Simulation summary

r²SCAN gives interstitial H in Lu6Zr21C26 (Fm-3m) a binding energy of one added H atom of 1.53 eV, a volume that one added H atom takes up of -0.8 Å³ and a change of the cell's net moment with one H atom added of -0.94 μB.
r2SCAN+rVV10 predicts that BeAl2SiO6 (P21/c) has a density of 3.66 g/cm³, an energy above competing phases of 41 meV/atom and a cohesive energy of 6.51 eV/atom.
a search for surface states (r2SCAN+rVV10) gives SrMgSbCl (P63mc) a theoretical reach of empty surface states into the gap of 0.03 eV, a theoretical reach of filled surface states into the gap of 0.00 eV and a theoretical part of the gap that surface states fill of 0.03 eV.
r2SCAN+rVV10 predicts that ZnInGaO4 (P2/m) has a magnetic moment of 0.00 μB per atom.
r2SCANh predicts that In14Ga13SbP28 (R3) (no spin) has a theoretical band gap of 1.01 eV.
r²SCAN predicts that TaSbO4F2 (C2) has a shear modulus of 65 GPa and a Young's modulus of 134 GPa.
GGA-PBEsol gives Cu3Ta2O8 (P-1) a density of 7.57 g/cm³ and an energy above competing phases of 78 meV/atom.
r2SCAN+rVV10 predicts that La21Ga20 (Cmmm) has a density of 6.12 g/cm³, an energy above competing phases of 43 meV/atom, a cohesive energy of 4.28 eV/atom and a states at Fermi level of 0.66 per eV per atom.